Simulation summary

Crystal	Symmetry	System	Method	Remark	Indium-115 isotropic HFC constant [MHz]	¹¹⁵In anisotropic HF coupling A_aniso (A∥ = A_iso + 2A_aniso) [MHz]
cubic InP	#216	In-on-P antisite, charge +3, spin 1/2, about Cs symmetry, nucleus: In with 4 P at 2.54 to 2.58 Å, 6.51 Å from the atom with the most spin, mean of 2 alike	r2SCAN on HSE06 geometries	this charge is never the stable one; the isotropic part lacks core polarization; in a test radical the isotropic part was over 25% off the all-electron value	20.4	2.68
bixbyite In2O3	#206	Zn substitutional on In next to a Zr substitutional on In, charge +1, spin 1/2, on the In site with 6 O at a mean 2.19 Å and the In site with 6 O at a mean 2.19 Å, about C1 symmetry, nucleus: In with 6 O at 2.14 to 2.27 Å, 2.27 Å from the atom with the most spin	HSE06	the isotropic part lacks core polarization	-56.1	-1.87
InGaZnO4	#10	Li substitutional on Zn next to a W substitutional on In, Ga and Zn ordered in rows, charge 0, spin 1, on the In site with 6 O at a mean 2.19 Å, about C1 symmetry, nucleus: In with 6 O at 2.14 to 2.24 Å, 3.35 Å from the atom with the most spin	r2SCAN on HSE06 geometries	sensitive to the k-mesh; the isotropic part lacks core polarization	307	2.38
monoclinic Ga2O3	-	In substitutional on Ga next to a Mg substitutional on Ga, charge 0, spin 1/2, on the Ga site with 6 O at a mean 2.00 Å and the Ga site with 6 O at a mean 2.00 Å, about C1 symmetry, nucleus: In with 6 O at 2.08 to 2.20 Å, part of the defect, 4.8 Å from the atom with the most spin	r2SCAN on HSE06 geometries	the isotropic part lacks core polarization	-13.0	0.56
o-HfO2	#29	In substitutional on Hf, charge -2, spin 1/2, about C1 symmetry, nucleus: In with 5 O at 2.15 to 2.41 Å, part of the defect and with the most spin	HSE06	this charge is never the stable one; the electron may be partly the host's own; the isotropic part lacks core polarization	12749	21.4